Computed values

PBEsol gives the band of the bend of OH bonded to two Hf (the 3rd highest in wavenumber of 5 such; one mode per cell) at the reacting site after the step (O)2HfCl2* + H2O → (O)2HfCl(OH)* + HCl (earlier: HfCl4 binds at O-H and loses Cl as HCl, then the grafted group loses Cl as HCl to another O-H) on hydroxylated ($\bar{1}$11) surface of monoclinic HfO$_{2}$ with 2.3 terminal OH/nm² and 2.3 bridging OH/nm² (computational cell 1.3 nm² in area) (remark: such values missed their lab check in r2SCAN+rVV10; the product may have lower forms) a harmonic wavenumber of 875 cm-1.